Calculated properties

[hybrid DFT (HSE06)] 4H-silicon carbide, diffusion of the Sb(Si)-V(Si) complex, path: the lowest for long-range travel, charge -2 (remark: a rival form or path lies close; the supercell may bias an open shell's anisotropy; not checked against measurements): slope of the migration barrier with tensile biaxial strain in the (001) plane = 85 meV/%, slope of the migration barrier with tensile strain under uniaxial stress along [100] (minimum over orientations) = -47 meV/%, slope of the migration barrier with tensile strain under uniaxial stress along [100] (maximum over orientations) = 195 meV/%